First-principles data

compound & symmetry & functional & D(E) averaged from about 0.2 eV below to about 0.2 eV above E_F [states/eV per atom] \\
\hline
PtRhCu6 & P4/mmm & r²SCAN+rVV10 & 0.645 \\